Simulation summary

[r²SCAN] FeCoIrGa (F-43m): volume scaling exponent of the magnetic moment = 0.28, B = 220 GPa